Simulation summary

Formula	Symmetry	Case	Theory	Theoretical min. direct gap [eV]
PtAs2	C2/c	-	LDA	0.462
BaSrHgAs2	Cmc21	keeping the BaSrHgP2 lattice	PBEsol	0.203